{"compound": "In₂AlN₂P(010)", "space_group": "Imm2", "system": "10.0-Å-thick slab", "method": "mBEEF", "remark": "doubtful: it includes the strain energy of another functional's geometry", "surface energy σ [J m-2]": -0.09}
{"compound": "La₂AgSn₂(100)", "space_group": "P4/mbm", "system": "11.4-Å-thick slab", "method": "r²SCAN", "surface energy σ [J m-2]": 0.94}
{"compound": "V2Pd2C", "space_group": "R-3m", "system": "(10-11) surface, 7.3 Å film", "method": "PET-MAD-S 1.6 (machine-learned potential)", "surface energy σ [J m-2]": 2.05}
{"compound": "magnesium orthosilicate (Mg₂SiO₄)", "space_group": "Fddd", "system": "(010) surface, 4.7-Å-thick slab", "method": "MACE-MPA-0+D3(BJ) (machine-learned potential)", "surface energy σ [J m-2]": 0.98}